Calculated properties

1. CdHfCl6 (P-31c): r²SCAN+rVV10 formation energy relative to the convex hull 0.0 meV atom⁻¹, cohesive energy of the solid 3.88 eV/atom, density 3.95 g cm⁻³, spin-orbit-corrected formation energy per atom -1.892 eV/atom